Computed values

* WSeS [P-3m1], Se on W's site: r2SCAN+rVV10 with HSE06 band edges number of unpaired electrons (q = 0) 0.00, number of unpaired electrons (q = -1) 1, number of unpaired electrons (q = -2) 0.00
* tetragonal Ta2AlO6 [P42/mnm], (100) surface plane, outermost layer O, subsurface 2 O: r²SCAN surface energy σ 1.23 J/m2
* tetragonal Al8Cr4Tb [I4/mmm], (101) surface plane, outermost layer Al, subsurface Al and Cr2Al2: r²SCAN vacuum work function 4.38 eV
* trigonal InGeO3 [P-31m], substitutional Cl on the O site (Cl_{O}): HSE (+1/0) charge transition level above the VBM 2.69 eV, (+1/0) charge transition level below the CBM 0.05 eV
* tetragonal NiNb4Si [P4/mcc], (101) surface plane, outermost layer 2 Nb, subsurface NiSi: r²SCAN direction-averaged surface stress (tensile positive) 2.3 N/m
* orthorhombic NaW2O9As [P212121], vacancy on the Na sublattice (V_{Na}): r2SCAN with HSE06 band edges number of unpaired electrons (q = +1) 0.00, number of unpaired electrons (q = 0) 1, number of unpaired electrons (q = -1) 0.00
* wurtzite aluminium antimonide, interstitial Al (Al_{i}): DD-RSH-CAM (+1/0) charge transition level above the VBM 1.68 eV, (+1/0) charge transition level below the CBM 0.02 eV
* Ta3SiC2 [P63/mmc]: r²SCAN Fermi-level DOS including spin-orbit effects 0.48 per eV per atom, cohesive energy with SOC 7.65 eV per atom
* Ba2PtZrO6 [Fm-3m], Zr vacancy: r2SCAN with HSE06 band edges (remark: further charges may be stable) (−3/−4) charge transition level above the VBM 1.20 eV, (−3/−4) charge transition level below the CBM 2.12 eV
* tetragonal Rh2BaB2 [I4/mmm], (101) surface plane, outermost layer a half-occupied layer of Ba, subsurface Rh: r²SCAN direction-averaged surface stress (tensile positive) 0.6 N/m
* Rh2CoSn [I4/mmm], (112) surface, ending in Rh2CoSn over Rh2CoSn: r²SCAN direction-averaged surface stress (tensile positive) 3.2 N/m
* orthorhombic TaCa2N3 [Cmc21], (010) surface plane, outermost layer N, subsurface Ca2Ta: r²SCAN surface energy σ 1.46 J/m2
* rhombohedral Ir3CaSi7 [R-3c], phosphorus dissolved at low concentration: r²SCAN (remark: it replaces Si) solution energy at the solubility limit 0.82 eV, volume change ΔV -0.4 Å³ per solute atom
* monoclinic VSbO5 [C2/c], (110) surface plane, outermost layer O (out of VO), subsurface V (out of VO) and O: r²SCAN theoretical E_g,surf 1.62 eV
* BaAg2GeSe4 [I222], Cr on Ge's site, in the growth that favours it most: r2SCAN+rVV10 with HSE06 band edges midgap formation energy 0.53 eV
* monoclinic indium gallium zinc oxide [P2/m], vacancy-Sn pair (V_{In}–Sn_{In}), ordered alloy structure: r²SCAN binding energy E_b for (Sn_{In}–V_{In})^{-1} formed from Sn_{In}^{+1} + V_{In}^{-2} (positive = bound) 0.96 eV, binding energy E_b for (Sn_{In}–V_{In})^{-2} formed from Sn_{In}^{+1} + V_{In}^{-3} (positive = bound) 1.22 eV
* ZrSi2 [Cmcm], dilute Ca solute: r²SCAN (remark: it replaces Zr; with a chemical potential of -1.97 eV for the replaced atom) ΔH_sol (elemental solute reference) -0.22 eV
* trigonal In4Bi2S9 [P-3c1], vacancy on the Bi sublattice (V_{Bi}), at the allowed chemical potentials that minimize its formation energy: r2SCAN with HSE06 band edges (remark: further charges may be stable) midgap formation energy 1.13 eV
* orthorhombic BiBO, vacancy on the B sublattice (V_{B}), site 4a: 0.0 0.82 0.08: HSE (+3/+1) charge transition level above the VBM 0.79 eV, (+3/+1) charge transition level below the CBM 4.58 eV, (+1/−1) charge transition level above the VBM 1.39 eV, (+1/−1) charge transition level below the CBM 3.98 eV, (−1/−3) charge transition level above the VBM 1.62 eV, (−1/−3) charge transition level below the CBM 3.75 eV
* triclinic Cu3Ag3P2S8 [P1], (010) surface plane, outermost layer 2 S, subsurface AgCu, from the bulk band edges: r²SCAN VBM depth below vacuum 5.28 eV
* monoclinic hafnium dioxide, substitutional C on the O site (C_{O}): PBE0 metastable (+3/+2) charge transition level above the VBM 3.33 eV, metastable (+2/+1) charge transition level above the VBM 3.17 eV, metastable (+1/0) charge transition level above the VBM 3.48 eV, metastable (0/−1) charge transition level above the VBM 3.24 eV, metastable (−1/−2) charge transition level above the VBM 3.36 eV
* tetragonal Bi2GdO4Cl [P4/mmm], neutral vacancy on the Cl sublattice (V_{Cl}), at the Cl-rich extreme: r²SCAN defect formation energy 3.00 eV
* V0.5Nb0.5As2 [C2/m], random substitutional alloy: r²SCAN mixing enthalpy 19.0 meV per atom, regular-solution interaction parameter 0.228 eV per shared site, crystal density 7.15 g/cm3, V/V_Vegard − 1 0.4 %
* YAB (YAl3(BO3)4) [R32], Si on B's site, site 9e at 0.56 0 0.5: r2SCAN with HSE06 band edges (remark: further charges may be stable) (+1/−1) charge transition level above the VBM 5.35 eV, (+1/−1) charge transition level below the CBM 2.02 eV